In2AsSb (space group P3m1) was studied in DFT-PBEsol, where its formation energy equals -0.10 eV/atom. Within r2SCAN+D4, ordered AlTe₀.₅Se₀.₂₅S₀.₂₅ (space group P3m1, #156) (at a pressure of 8 GPa) (remark: without LO-TO splitting) is found to have a highest-frequency Γ mode without LO–TO splitting of 509 cm-1. Within DFT-PBE, Hf2Nb (space group P-3m1) is found to have a density of electronic states g(E) within roughly 0.2 eV on either side of the Fermi level of 0.991 states/eV per atom. FeB-type titanium monosilicide was studied in DFT-PBEsol, where its longest Ti bond length in the first coordination shell equals 2.742 Å. KCuMoN2 (space group P-4m2) (-1.5% uniaxial strain along [100], other dimensions held) was studied in BLYP, where its density of electronic states g(E) within roughly 0.2 eV on either side of the Fermi level equals 0.552 states/eV per atom. Within DFT-PBE, PdPtPI (space group P3m1, #156) is found to have a cell volume per atom of 20.3 Å3/atom. ordered Zr₀.₅Ti₀.₅Se₂ (space group P-4m2, #115) was studied in MACE-MPA-0 (machine-learned potential), where its formation energy equals -0.89 eV/atom. Within DFT-PBEsol, HfSn₂SiO₈ (space group Cmmm, #65) is found to have a unit cell dimension a of 6.530 Å, a length of lattice vector b of 6.586 Å, a lattice parameter c of 6.178 Å, a ρ of 7.149 g/cc, an avg. NN distance r_NN of 1.915 Å and a shortest Sn nearest-neighbour distance of 2.050 Å.